DFT results

* Sc13Ni6In (space group R-3m): r2SCAN scandium 3d occupation number per atom 1.9, occupied Sc 3d band center relative to the Fermi level -1.46 eV, nickel 3d occupation number per atom 8.9, occupied Ni 3d band center relative to the Fermi level -2.17 eV, indium 5s occupation number per atom 1.3, occupied In 5s band center relative to the Fermi level -5.97 eV
* HfPt2Zn2 intermetallic (space group Fddd): r2SCAN hafnium 5d occupation number per atom 3.2, occupied Hf 5d band center relative to the Fermi level -3.43 eV, platinum 5d occupation number per atom 9.1, occupied Pt 5d band center relative to the Fermi level -4.02 eV, zinc 3d occupation number per atom 10, occupied Zn 3d band center relative to the Fermi level -7.73 eV
* Y2Ni2Ag3 intermetallic (space group Cmmm): r2SCAN yttrium 4d occupation number per atom 2.2, occupied Y 4d band center relative to the Fermi level -2.37 eV, nickel 3d occupation number per atom 8.9, occupied Ni 3d band center relative to the Fermi level -1.92 eV, silver 4d occupation number per atom 9.8, occupied Ag 4d band center relative to the Fermi level -4.96 eV
* Pu2C2I (space group C2/c): r2SCAN plutonium 6d occupation number per atom 2.1, plutonium 5f occupation number per atom 5.3, Pu 5f-band center vs. VBM (occupied states) -1.09 eV, carbon 2p occupation number per atom 2.9, iodine 5p occupation number per atom 5.0, I 5p-band center vs. VBM (occupied states) -4.66 eV
* Sc6Rh2Zn (space group Immm): r2SCAN scandium 3d occupation number per atom 1.8, occupied Sc 3d band center relative to the Fermi level -1.53 eV, rhodium 4d occupation number per atom 8.5, occupied Rh 4d band center relative to the Fermi level -3.00 eV, zinc 3d occupation number per atom 9.9, occupied Zn 3d band center relative to the Fermi level -6.96 eV
* half-Heusler HfPtGe (space group F-43m): r2SCAN germanium 4p occupation number per atom 3.1, Ge 4p-band center vs. VBM (occupied states) -3.07 eV
* Mn2Co2Ir2GaAl (space group P-4m2): r2SCAN manganese 3d occupation number per atom 5.6, occupied Mn 3d band center relative to the Fermi level -2.97 eV, cobalt 3d occupation number per atom 7.8, occupied Co 3d band center relative to the Fermi level -2.24 eV, iridium 5d occupation number per atom 8.2, occupied Ir 5d band center relative to the Fermi level -3.47 eV
* Pd5AuIn3 intermetallic (space group P63/mcm): r2SCAN indium 5p occupation number per atom 2.0, occupied In 5p band center relative to the Fermi level -3.55 eV